First-principles data

Formula & Symmetry & Method & Result \\
\hline
KNaPo & Pnma & r2SCAN+rVV10 & magnitude of the Na quadrupole coupling constant 0.409 MHz; highest NQR transition frequency for Na 0.205 MHz; EFG tensor eigenvalue Vzz for Po 7.01 ×10²¹ V/m²; EFG asymmetry parameter η at the Po site 0.75 \\
TiTaCo & Fddd & DFT (r2SCAN) & magnitude of the Ta quadrupole coupling constant 1353 MHz; highest NQR transition frequency for Ta 266 MHz; EFG tensor eigenvalue Vzz for Co 3.01 ×10²¹ V/m²; EFG asymmetry parameter η at the Co site 0.38; magnitude of the Co quadrupole coupling constant 30.6 MHz; highest NQR transition frequency for Co 6.46 MHz \\
tetragonal SrRuRhSb2 & I-4m2 & DFT (r2SCAN) & magnitude of the Sb quadrupole coupling constant 141 MHz; highest NQR transition frequency for Sb 39.9 MHz \\
monoclinic C7H6BrNO & P2_1/c & r2SCAN+rVV10 & magnitude of the N quadrupole coupling constant 5.19 MHz; highest NQR transition frequency for N 4.79 MHz; EFG tensor eigenvalue Vzz for Br 73.3 ×10²¹ V/m²; EFG asymmetry parameter η at the Br site 0.11; magnitude of the Br quadrupole coupling constant 547 MHz; highest NQR transition frequency for Br 274 MHz \\